compound; case; theory; remark; ΔEf(q = +6) with the Fermi energy at the VBM [eV]
orthorhombic antimony sulfide; substitutional C impurity at the S site, Wyckoff 4c, CN = 3 (Sb), d_avg = 2.72 Å, growth conditions minimizing the formation energy, with μ_C − μ_C(element) = 0 eV and μ_S − μ_S(element) = -0.53 eV; r2SCAN+rVV10 with HSE06 band edges; "an unsure finite-size correction; not checked against measurements"; -1.08